DFT results

1. low-density non-crystalline InGaZnO$_4$ (mass density 5.24 g/cm³), Ga atom (bonded to 4 O; 1.92 Å from the defect) at an O vacancy (charge +2; the missing O was bonded to 1 In, 2 Ga and 1 Zn; nearest metals Ga at 1.9 Å, Ga at 2.0 Å, Zn at 2.1 Å, In at 2.5 Å and Zn at 3.7 Å): HSE06 on r2SCAN geometries (remark: such values missed their lab check; a learned potential made the glass; includes a lasting rearrangement of the glass) ⁷¹Ga quadrupole coupling C_Q (eQV_zz/h) 12.0 MHz